With DFT (r2SCAN), we obtain for Co₂HfGa (110) in Fm3̄m (remark: on (110), next to Co and Hf) a barrier to splitting adsorbed H2 in r2SCAN of 0.16 eV, an energy of H2's fragments side by side in r2SCAN of -1.25 eV and a transition-state energy for splitting H2 in r2SCAN of -0.08 eV.

With DFT (r2SCAN), we obtain for NaMg₃Ga₈ (0001) in P3m1 (remark: on the first side of (0001), nearest to Ga and Mg) a barrier to splitting adsorbed H2 in r2SCAN of 0.74 eV, a barrier to splitting gaseous H2 in r2SCAN of 0.689 eV, an energy of H2's fragments side by side in r2SCAN of 0.08 eV and a transition-state energy for splitting H2 in r2SCAN of 0.69 eV.

With DFT (r2SCAN), we obtain for ZrVGe (001) in I4/mmm (remark: on (001), next to Zr) a barrier to splitting adsorbed H2 in r2SCAN of 0.21 eV, an energy of H2's fragments side by side in r2SCAN of -0.80 eV and a transition-state energy for splitting H2 in r2SCAN of -0.09 eV.

With DFT (r2SCAN), we obtain for the (101) surface of Pu2Al3Si4 in Cmce (remark: on (101), next to Al and Pu) a barrier to splitting adsorbed H2 in r2SCAN of 0.18 eV, a barrier to splitting gaseous H2 in r2SCAN of 0.029 eV, an energy of H2's fragments side by side in r2SCAN of -0.33 eV and a transition-state energy for splitting H2 in r2SCAN of 0.03 eV.

Calculations on Zr₄AlN₂ (130) in Cmcm with DFT (r2SCAN) (remark: on (130), next to Zr) yield a barrier to splitting adsorbed H2 in r2SCAN of 0.03 eV and a transition-state energy for splitting H2 in r2SCAN of -0.42 eV.

With DFT (r2SCAN), we obtain for Cu₂ZnSiSe₃S (010) in Cm (remark: on (010), next to Cu) a barrier to splitting adsorbed H2 in r2SCAN of 0.79 eV, a barrier to splitting gaseous H2 in r2SCAN of 0.708 eV and a transition-state energy for splitting H2 in r2SCAN of 0.71 eV.

Calculations on calcite-type indium borate (101̄4) with DFT (r2SCAN) (remark: on (10−14), next to In and O) yield a barrier to splitting adsorbed H2 in r2SCAN of 0.46 eV, a barrier to splitting gaseous H2 in r2SCAN of 0.314 eV and a transition-state energy for splitting H2 in r2SCAN of 0.31 eV.

With DFT (r2SCAN), we obtain for W₃Fe₃C (111) in Fd3̄m (remark: on the W side of (111), next to W) a barrier to splitting adsorbed H2 in r2SCAN of 0.06 eV and a transition-state energy for splitting H2 in r2SCAN of -0.44 eV.

Calculations on Mg₃RuO₆ (101̄1) in R3̄ with DFT (r2SCAN) (remark: on the MgO side of (10−11), nearest to O) yield a barrier to splitting adsorbed H2 in r2SCAN of 0.17 eV, a barrier to splitting gaseous H2 in r2SCAN of 0.05 eV and a transition-state energy for splitting H2 in r2SCAN of 0.05 eV.

Calculations on Ni₂AlO₄ (100) in Fd3̄m with DFT (r2SCAN) (remark: on the Al side of (100), next to Ni and O) yield a barrier to splitting adsorbed H2 in r2SCAN of 0.77 eV, a barrier to splitting gaseous H2 in r2SCAN of 0.65 eV and a transition-state energy for splitting H2 in r2SCAN of 0.65 eV.

With DFT (r2SCAN), we obtain for HfTaGe (210) in Pnma (remark: on (210), next to Ta) a barrier to splitting adsorbed H2 in r2SCAN of 0.02 eV and a transition-state energy for splitting H2 in r2SCAN of -0.64 eV.

Calculations on the (100) surface of Sc9Sb5O5 in P4/n with DFT (r2SCAN) (remark: on (100), next to Sc) yield a barrier to splitting adsorbed H2 in r2SCAN of 0.20 eV, a transition-state energy for splitting H2 in r2SCAN of -0.03 eV and an energy of H2's fragments side by side in r2SCAN of -0.90 eV.

With DFT (r2SCAN), we obtain for stannite CuZn₂GaSe₄ (102) in I4̄2m (remark: on (102), next to Ga and Se) a barrier to splitting adsorbed H2 in r2SCAN of 0.96 eV, a barrier to splitting gaseous H2 in r2SCAN of 0.904 eV, an energy of H2's fragments side by side in r2SCAN of 0.14 eV and a transition-state energy for splitting H2 in r2SCAN of 0.90 eV.

Calculations on Pr₂TeS (011̄2) in R3m with DFT (r2SCAN) (remark: on the Pr side of (01−12), next to Pr) yield a barrier to splitting adsorbed H2 in r2SCAN of 0.11 eV, an energy of H2's fragments side by side in r2SCAN of -1.41 eV and a transition-state energy for splitting H2 in r2SCAN of -0.14 eV.

With DFT (r2SCAN), we obtain for Cu₄SbP₁₀ (101̄1) in R3m (remark: on the CuP3 side of (10−11), next to P) a barrier to splitting adsorbed H2 in r2SCAN of 1.23 eV, a barrier to splitting gaseous H2 in r2SCAN of 1.026 eV, an energy of H2's fragments side by side in r2SCAN of 0.19 eV and a transition-state energy for splitting H2 in r2SCAN of 1.03 eV.

Calculations on Ga₂Ti₇O₆ (201̄) in C2/m with DFT (r2SCAN) (remark: on the O side of (20−1), next to Ti) yield a barrier to splitting adsorbed H2 in r2SCAN of 0.03 eV, an energy of H2's fragments side by side in r2SCAN of -1.52 eV and a transition-state energy for splitting H2 in r2SCAN of -0.24 eV.

Calculations on FeB-type zirconium monogermanide (110) with DFT (r2SCAN) (remark: on (110), next to Zr) yield a barrier to splitting adsorbed H2 in r2SCAN of 0.18 eV and a transition-state energy for splitting H2 in r2SCAN of -0.17 eV.

Calculations on the (100) surface of Cu2Mn3O8 in C2/m with DFT (r2SCAN) (remark: on (100), next to Cu and O) yield a barrier to splitting adsorbed H2 in r2SCAN of 0.62 eV, a barrier to splitting gaseous H2 in r2SCAN of 0.525 eV, an energy of H2's fragments side by side in r2SCAN of 0.04 eV and a transition-state energy for splitting H2 in r2SCAN of 0.52 eV.

Calculations on Y₃PdSi₃ (201̄) in C2/m with DFT (r2SCAN) (remark: on (20−1), next to Si and Y) yield a barrier to splitting adsorbed H2 in r2SCAN of 0.35 eV, a barrier to splitting gaseous H2 in r2SCAN of 0.135 eV and a transition-state energy for splitting H2 in r2SCAN of 0.13 eV.

Calculations on SrMg₆Sn₂ (001) in P4/mmm with DFT (r2SCAN) (remark: on (001), next to Sn and Sr) yield a barrier to splitting adsorbed H2 in r2SCAN of 1.19 eV, a barrier to splitting gaseous H2 in r2SCAN of 1.12 eV, an energy of H2's fragments side by side in r2SCAN of 0.64 eV and a transition-state energy for splitting H2 in r2SCAN of 1.12 eV.

With DFT (r2SCAN), we obtain for Zr₂AlGe (012) in P2₁/m (remark: on (012), next to Zr) a barrier to splitting adsorbed H2 in r2SCAN of 0.14 eV and a transition-state energy for splitting H2 in r2SCAN of -0.26 eV.

With DFT (r2SCAN), we obtain for a (011̄2)-oriented surface of calcium titanate (CaTiO₃) in R3̄ (remark: on (01−12), next to O and Ti) a barrier to splitting adsorbed H2 in r2SCAN of 0.76 eV, a barrier to splitting gaseous H2 in r2SCAN of 0.629 eV, an energy of H2's fragments side by side in r2SCAN of 0.14 eV and a transition-state energy for splitting H2 in r2SCAN of 0.63 eV.

Calculations on Sc₆S₅ (101̄) in C2/m with DFT (r2SCAN) (remark: on (10−1), next to Sc) yield a barrier to splitting adsorbed H2 in r2SCAN of 0.36 eV, a barrier to splitting gaseous H2 in r2SCAN of 0.18 eV, an energy of H2's fragments side by side in r2SCAN of -1.12 eV and a transition-state energy for splitting H2 in r2SCAN of 0.18 eV.

Calculations on Lu₂CoAl₄Si₂ (001) in I4/mmm with DFT (r2SCAN) (remark: on (001), next to Lu and Si) yield a barrier to splitting adsorbed H2 in r2SCAN of 0.83 eV, a barrier to splitting gaseous H2 in r2SCAN of 0.645 eV and a transition-state energy for splitting H2 in r2SCAN of 0.64 eV.

Calculations on ThPd (210) in Pnma with DFT (r2SCAN) (remark: on (210), next to Th) yield a barrier to splitting adsorbed H2 in r2SCAN of 0.05 eV and a transition-state energy for splitting H2 in r2SCAN of -0.08 eV.

Calculations on MgBeSi₂As₄ (100) in I4̄ with DFT (r2SCAN) (remark: on (100), next to Mg) yield a barrier to splitting adsorbed H2 in r2SCAN of 0.66 eV, a barrier to splitting gaseous H2 in r2SCAN of 0.54 eV and a transition-state energy for splitting H2 in r2SCAN of 0.54 eV.

Calculations on CdIn₂SiAs₄ (102) in I4̄2m with DFT (r2SCAN) (remark: on (102), next to As and In) yield a barrier to splitting adsorbed H2 in r2SCAN of 0.67 eV, a barrier to splitting gaseous H2 in r2SCAN of 0.62 eV, an energy of H2's fragments side by side in r2SCAN of -0.07 eV and a transition-state energy for splitting H2 in r2SCAN of 0.62 eV.

With DFT (r2SCAN), we obtain for Ba₂SrIrO₆ (010) in C2/m (remark: on (010), next to Ba, O and Sr) a barrier to splitting adsorbed H2 in r2SCAN of 0.22 eV, a barrier to splitting gaseous H2 in r2SCAN of 0.056 eV, an energy of H2's fragments side by side in r2SCAN of -0.91 eV and a transition-state energy for splitting H2 in r2SCAN of 0.06 eV.

Calculations on the (031) surface of ScO in Pmmn with DFT (r2SCAN) (remark: on (031), next to Sc) yield a barrier to splitting adsorbed H2 in r2SCAN of 0.01 eV, an energy of H2's fragments side by side in r2SCAN of -2.23 eV and a transition-state energy for splitting H2 in r2SCAN of -0.17 eV.

With DFT (r2SCAN), we obtain for Li₂Sm₂Zn₁₅ (0001) in R3̄m (remark: on the SmZn3 side of (0001), next to Sm and Zn) a barrier to splitting adsorbed H2 in r2SCAN of 0.36 eV, a barrier to splitting gaseous H2 in r2SCAN of 0.17 eV, an energy of H2's fragments side by side in r2SCAN of -0.75 eV and a transition-state energy for splitting H2 in r2SCAN of 0.17 eV.

Calculations on the (010) surface of Ca2ZnBi2 in Cmc21 with DFT (r2SCAN) (remark: on (010), next to Bi and Ca) yield a barrier to splitting adsorbed H2 in r2SCAN of 0.72 eV, a barrier to splitting gaseous H2 in r2SCAN of 0.602 eV, an energy of H2's fragments side by side in r2SCAN of 0.17 eV and a transition-state energy for splitting H2 in r2SCAN of 0.60 eV.

Calculations on Mg₂Cd₃Se₅ (1110) in I4̄m2 with DFT (r2SCAN) (remark: on (1 1 10), next to Cd and Se) yield a barrier to splitting adsorbed H2 in r2SCAN of 1.46 eV, a barrier to splitting gaseous H2 in r2SCAN of 1.346 eV, an energy of H2's fragments side by side in r2SCAN of 1.15 eV and a transition-state energy for splitting H2 in r2SCAN of 1.35 eV.